First-principles data

Crystal	Symmetry	Method	450 nm reflectance [%]	550 nm reflectance [%]	633 nm reflectance [%]	650 nm reflectance [%]
orthorhombic MgRuSi2	Cmcm	r²SCAN	46	43	44	44